First-principles data

Q: What does r²SCAN give for Y2Zn17 (space group R-3m) (remark: metallic, and in good metals electrons carry most of the heat)?
A: The electronic thermal conductivity from the Wiedemann–Franz law at 300 K is 44 W/mK, the Pugh's ductility index (B/G) is 1.52, the longitudinal acoustic velocity is 4.96 km s⁻¹, the transverse acoustic velocity is 2.93 km s⁻¹, the average sound velocity is 3.25 km s⁻¹, the Debye temperature is 389 K and the minimum lattice contribution to the thermal conductivity is 0.97 W/mK.

Q: What does r²SCAN give for B2 HfRu (space group Pm-3m) (remark: metallic, and in good metals electrons carry most of the heat)?
A: The electronic thermal conductivity from the Wiedemann–Franz law at 300 K is 130 W/mK, the Pugh's ductility index (B/G) is 1.92, the longitudinal acoustic velocity is 5.07 km s⁻¹, the transverse acoustic velocity is 2.81 km s⁻¹, the average sound velocity is 3.13 km s⁻¹, the Debye temperature is 364 K and the minimum lattice contribution to the thermal conductivity is 0.91 W/mK.

Q: What does r²SCAN give for Zr6IrPd (space group I4/mmm) (remark: metallic, and in good metals electrons carry most of the heat)?
A: The electronic thermal conductivity from the Wiedemann–Franz law at 300 K is 13 W/mK, the Pugh's ductility index (B/G) is 2.42, the longitudinal acoustic velocity is 4.70 km s⁻¹, the transverse acoustic velocity is 2.42 km s⁻¹, the average sound velocity is 2.71 km s⁻¹, the Debye temperature is 295 K and the minimum lattice contribution to the thermal conductivity is 0.71 W/mK.

Task: estimate the r²SCAN result for RhPd (space group R-3m) (remark: metallic, and in good metals electrons carry most of the heat).
Answer: Wiedemann–Franz estimate of the electron thermal conductivity in PBEsol at 300 K 71 W/mK, Pugh's ductility index (B/G) 2.63, longitudinal acoustic velocity 5.30 km s⁻¹, transverse acoustic velocity 2.66 km s⁻¹, average sound velocity 2.99 km s⁻¹, Debye temperature 366 K and minimum lattice contribution to the thermal conductivity 1.0 W/mK

Task: estimate the r²SCAN result for RhPdGe2 (space group Pmc2_1) (remark: metallic, and in good metals electrons carry most of the heat).
Answer: electronic thermal conductivity from the Wiedemann–Franz law at 300 K 16 W/mK, Pugh's ductility index (B/G) 2.56, longitudinal acoustic velocity 4.99 km s⁻¹, transverse acoustic velocity 2.53 km s⁻¹, average sound velocity 2.83 km s⁻¹, Debye temperature 337 K and minimum lattice contribution to the thermal conductivity 0.89 W/mK

Q: What does r²SCAN give for La2MgGa7 (space group P-4m2) (remark: metallic, and in good metals electrons carry most of the heat)?
A: The electronic thermal conductivity from the Wiedemann–Franz law at 300 K is 16 W/mK, the Pugh's ductility index (B/G) is 2.46, the longitudinal acoustic velocity is 4.12 km s⁻¹, the transverse acoustic velocity is 2.12 km s⁻¹, the average sound velocity is 2.37 km s⁻¹, the Debye temperature is 257 K and the minimum lattice contribution to the thermal conductivity is 0.62 W/mK.

Task: estimate the r²SCAN result for Ti3NbRu4 (space group Pmmm) (remark: metallic, and in good metals electrons carry most of the heat).
Answer: electronic thermal conductivity from the Wiedemann–Franz law at 300 K 54 W/mK, Pugh's ductility index (B/G) 2.10, longitudinal acoustic velocity 6.54 km s⁻¹, transverse acoustic velocity 3.53 km s⁻¹, average sound velocity 3.94 km s⁻¹, Debye temperature 478 K and minimum lattice contribution to the thermal conductivity 1.3 W/mK

Q: What does r²SCAN give for HfCuSiAs (space group P4/nmm) (remark: metallic, and in good metals electrons carry most of the heat)?
A: The electronic thermal conductivity from the Wiedemann–Franz law at 300 K is 46 W/mK, the Pugh's ductility index (B/G) is 1.68, the longitudinal acoustic velocity is 5.20 km s⁻¹, the transverse acoustic velocity is 3.00 km s⁻¹, the average sound velocity is 3.33 km s⁻¹, the Debye temperature is 394 K and the minimum lattice contribution to the thermal conductivity is 0.99 W/mK.